## w-aluminum nitride, substitutional Li impurity at the Al site next to a substitutional S impurity at the N site, charge +1, spin 1, about Cs symmetry, nucleus: N with 4 Al at 1.88 to 1.90 Å, 2.91 Å from the atom with the most spin, mean of 2 alike
DFT-HSE06 results
¹⁴N isotropic hyperfine coupling constant: 1.43 MHz
¹⁴N anisotropic hyperfine constant b (A∥ = a + 2b): 1.22 MHz
CQ(¹⁴N): 0.12 MHz
asymmetry parameter of the electric-field-gradient (EFG) tensor: 0.57
Voronoi atomic spin population ρ: 0.041 electrons
s-orbital spin population in the atom's PAW sphere: 0.002 electrons

## amorphous indium gallium zinc oxide with an atomic ratio of In:Ga:Zn = 3:1:1, In atom (bonded to 6 O; 3.69 Å from the defect) at an O vacancy holding two H (charge 0; as two H on metals; the missing O was bonded to 2 In and 1 Ga; nearest metals In at 1.8 Å, Ga at 2.0 Å, In at 2.9 Å, Zn at 3.1 Å and In at 3.3 Å)
HSE06 on r2SCAN geometries results
remark: such values missed their lab check, which had only other elements; a learned potential made the glass; includes a lasting rearrangement of the glass
¹¹⁵In quadrupole coupling C_Q (eQV_zz/h): 261 MHz

## amorphous indium gallium zinc oxide with an atomic ratio of In:Ga:Zn = 10:1:1, O atom (bonded to 1 In, 1 Ga and 1 Zn; 2.76 Å from the defect) at interstitial H (charge +1; as a hydroxyl; nearest metals In at 2.7 Å, In at 2.7 Å, In at 2.7 Å, In at 3.2 Å and In at 3.2 Å)
DFT-r2SCAN results
remark: such values missed their lab check; a learned potential made the glass; the structure isn't a minimum in HSE06
electric quadrupole coupling constant C_Q of the O-17 nucleus: -4.25 MHz
EFG tensor asymmetry: 0.85

## planar-constrained hexagonal h-AlN with 4.17% of the cations replaced by In and 4.17% by Y, stress-free, one quasi-random Al44In2Y2N48 cell
DFT-r2SCAN results
remark: not checked against measurements
energy referenced to the wurtzite polymorph: 248.8 meV per formula unit

## excess fluorine atom in a-Ta₅₀N₃₂O₁₈, in one cell, at the most stable site, with nearby atoms Ta 2.13, Ta 2.14, N 2.46 Å away
DFT-r2SCAN results
remark: a learned potential made the glass
partial charge on fluorine from Bader analysis: -0.77 e
rough estimate of the partial volume of fluorine: 1.7 Å³
largest displacement of any host atom (here N): 0.46 Å

## amorphous indium gallium zinc oxide with an atomic ratio of In:Ga:Zn = 3:2:1, O atom (bonded to 2 In and 2 Ga; 3.90 Å from the defect) at an O vacancy (charge 0; the missing O was bonded to 3 In; nearest metals In at 1.9 Å, In at 1.9 Å, In at 2.5 Å, In at 3.0 Å and Ga at 3.4 Å)
LAK on r2SCAN geometries results
remark: such values missed their lab check; a learned potential made the glass
electric quadrupole coupling constant C_Q of the O-17 nucleus: 2.34 MHz

## gaseous SeEtCl, name: chloro(ethyl)selenium
G0W0@ωB97X-D3(BJ)//ωB97X-D3(BJ) results
electron binding energy of occupied level 1, numbered downward from the highest with degenerate levels taken together: 8.8 eV
electron binding energy of occupied level 2, numbered downward from the highest with degenerate levels taken together: 11.0 eV
electron binding energy of occupied level 3, numbered downward from the highest with degenerate levels taken together: 12.3 eV
electron binding energy of occupied level 4, numbered downward from the highest with degenerate levels taken together: 12.6 eV
electron binding energy of occupied level 5, numbered downward from the highest with degenerate levels taken together: 13.1 eV
electron binding energy of occupied level 6, numbered downward from the highest with degenerate levels taken together: 13.6 eV

## alpha-quartz germania, substitutional Mg impurity at the Ge site, charge -1, spin 1/2, about C2 symmetry, nucleus: Mg with 4 O at 1.87 to 1.97 Å, part of the defect, 1.96 Å from the atom with the most spin
DFT-HSE06 results
remark: the isotropic part lacks core polarization
magnesium-25 hyperfine interaction along the principal axis of weakest coupling: 4.10 MHz
²⁵Mg HFC principal component Aii (middle in magnitude): 4.13 MHz
largest-magnitude ²⁵Mg A-tensor eigenvalue: 4.49 MHz

## clean (100) surface of TiN, surface Ti atom (bonded to 5 N, and to F of the adsorbate; 0.1 Å below the adsorbate-free surface's top heavy atom) beside intact adsorbed CF3, coverage 0.86 per nm²
r2SCAN+rVV10 results
shortest Ti–N bond length: 2.05 Å
longest Ti–N bond length: 2.13 Å
surface–adsorbate Ti–F bond length: 2.24 Å

## Ga vacancy near the interface between HfO₂ and GaN(0001), 6.1 Å into the GaN from interface 1, the Ga face, (0001), of GaN against HfO2, at a site bonded to 4 N
DFT-r2SCAN results
remark: one site in one model; the defect moves or rebonds away from this site; a broken-symmetry spin state; the same calculation in HSE06 missed its lab check
effective Hubbard correlation energy U of the defect at charge +2: -0.16 eV
effective Hubbard correlation energy U of the defect at charge +1: -0.18 eV

## amorphous Ga-Zn oxide (Ga:Zn = 5:1), O atom (bonded to 2 Ga and 1 Zn; 2.45 Å from the defect) at an O vacancy holding one H (charge +1; as H on metal; the missing O was bonded to 2 Ga and 1 Zn; nearest metals Ga at 1.7 Å, Zn at 2.0 Å, Ga at 2.5 Å, Ga at 2.8 Å and Ga at 3.2 Å)
HSE06 on r2SCAN geometries results
remark: such values missed their lab check; a learned potential made the glass
electric quadrupole coupling constant C_Q of the O-17 nucleus: 6.65 MHz

## OSiMe3- and OH-terminated amorphous SiO₂ (2.1 and 2.1 per nm², respectively), C atom (in CO; bonded to O, and to C and Si of the surface) of reacted CO (turned into C2H3O (with CH3 from the slab, on Si)), coverage 0.69 per nm²
r2SCAN ΔSCF on r2SCAN+rVV10 geometries results
remark: its lab check passed, but had no case like this; one small patch, and a learned potential made the glass; the surface is metastable, as it has a lower form; other products may be lower; less sure, as electrons probably drifted into a level that the hole pulls down
C 1s binding energy (referenced to the vacuum level of the adsorbate-free surface, calibrated to one measured line): 291.59 eV

## amorphous indium gallium zinc oxide with an atomic ratio of In:Ga:Zn = 1:4:1, O atom (neighbours Ga at 1.87 Å (which has 4 O), Ga at 1.92 Å (5 O), Ga at 1.94 Å (4 O), In at 2.62 Å (6 O)), defect-free, quenched sample 2, 1 eV broadening, energy scale calibrated to ZnO's measured peak
r2SCAN with a full core hole results
remark: such values missed their lab check; a learned potential made the glass
O K-edge onset energy (σ = 0.25 Mb): 533.31 eV
centroid energy of the O K-edge absorption spectrum between 528 and 548 eV: 538.61 eV
E_peak (O K-edge XAS, peak 1 of 2): 535.0 eV
energy of the 2nd of 2 peaks in the O K-edge XANES: 537.6 eV

## the first transition state in the aqueous cleavage of the Si-Ge bond of SiH3-GeH3 (a cluster model of SiGe) by NH2O⁻, 3 further explicit waters, etchant at 1 mol/L, associative path; at this point: Si-O forms
B3LYP-D4/C-PCM results
Si–Ge_LG distance (LG: leaving group): 2.391 Å
absolute value of the imaginary frequency: 30 1/cm
silicon–oxygen separation along the forming bond: 3.332 Å
angle between the incoming and leaving groups at the reaction center: 77 deg

## a regular As-As bond with added 2 H near the interface of Al2O3 on As-terminated In0.5Ga0.5As(001), 1.2 Å into the In0.5Ga0.5As from interface 2, the lower As-terminated (001) face of In0.5Ga0.5As against Al2O3
HISS results
remark: one site in one model; a lower state of another sort isn't counted; not checked against measurements
passivation reaction energy relative to H₂ molecules, with the Fermi level at In₀.₅Ga₀.₅As midgap (negative if exothermic): -0.65 eV

## N at the coincidence interface of Ir(111) with N-terminated WC-type TaN(0001), one solute atom per 1.02 nm², matched at 16:13 surface cells, rotated by 13.9°, TaN strained by 2.7% and 2.7%
DFT-r2SCAN results
remark: this method missed its lab check; an idealized interface, with no sites tried inside the TaN; the fracture surfaces are metastable
ΔW_sep per solute atom (Rice-Wang), solute on the TaN fracture surface, negative for embrittlement: -0.19 eV

## ZrC in Fm-3m, in tension along [111], other stresses relaxed
DFT-r2SCAN results
relative change in volume ΔV/V0 under 15% tensile strain: 10.1 %

## CdTe in F-43m, interstitial Na at the Cd core of the 30° Shockley partial, Burgers vector 1/6⟨112⟩, line along ⟨110⟩, glide plane (111), core structure: glide set, unreconstructed, one defect per 18.5 Å of line
DFT-r2SCAN results
remark: this method missed its lab check in Si; includes the potential of a charged line, which depends on the cell
defect–dislocation binding energy at EF = EV + 0.36 eV, positive for attraction: -0.10 eV
defect–dislocation binding energy at EF = EV + 1.12 eV, positive for attraction: 0.43 eV

## monoclinic hafnia, substitutional S impurity at the O site next to a substitutional Zr impurity at the Hf site, charge -1, spin 1/2, on the O site with 3 Hf at a mean 2.08 Å, about C1 symmetry, nucleus: Zr with 6 O at 2.18 to 2.28 Å and 1 S at 2.40 Å, part of the defect and with the most spin
DFT-HSE06 results
Voronoi atomic spin population ρ: 0.481 electrons
s-orbital spin population in the atom's PAW sphere: 0.039 electrons
Np↑ − Np↓ in the atom's PAW sphere: -0.001 electrons
Nd↑ − Nd↓ in the atom's PAW sphere: 0.357 electrons
f-electron spin density integrated over the atomic PAW sphere: 0.001 electrons

## t-phase HfO₂ (P42/nmc) with 6.25% Sr (cation-site basis) and 3.12% compensating O vacancies (O-site basis), clamped to the polar phase's (111) plane at +2% biaxial strain, in its own lowest orientation, one quasi-random Hf30Sr2O62 cell
DFT (LDA) results
remark: the same calculation in r2SCAN+rVV10 missed its lab check; the polar phase is strongly distorted; the tetragonal cell is distorted, and is tetragonal only on average
energy relative to the polar o-phase (Pca2_1) film: -18.7 meV per formula unit

## gas-phase DI process e⁻ + Mn(NH₂)(CO)₃ → 2e⁻ + Mn(CO)₃⁺ + NH₂
ωB97M-V//ωB97X-D3(BJ) results
remark: not checked against measurements; unsure, as CCSD(T) disagrees
0 K thermochemical threshold energy: 9.52 eV

## Si(100)-(2×1), with one H on each dimer atom, band of the bend of SiH bonded to three Si (12 modes per cell) at the reacting site before the step Si-H* + Ru(EtCp)(dmpd) → Si-Ru(EtCp)* + Hdmpd (dmpd = 2,4-dimethylpentadienyl), 1.2 nm² cell
rev-vdW-DF2 results
remark: not checked against measurements
absolute IR intensity A per cell (E-field perpendicular to the surface): 1.2 km/mol

## oxidative attack of H₂O₂ on the Si–Si bond of Si(SiH₃)F₂–SiH₃ (a cluster representing silicon) in water, 1 further explicit water, etchant at 1 mol/L, multistep oxidation
ωB97M-V/C-PCM//B3LYP-D4 results
remark: this method missed its lab check
Gibbs energy of activation at 25 °C taken as the largest increase from the reactants or any preceding minimum: 117.1 kJ/mol
log10 of the Eyring rate constant per bond (s⁻¹) at 25 °C and 1 M etchant: -7.7

## amorphous indium gallium zinc oxide with an atomic ratio of In:Ga:Zn = 5:1:6, O atom (bonded to 2 In and 1 Ga at 1.81 to 2.13 Å), defect-free, quenched sample 6
HSE06 on r2SCAN geometries results
remark: such values missed their lab check; a learned potential made the glass
electric quadrupole coupling constant C_Q of the O-17 nucleus: 4.87 MHz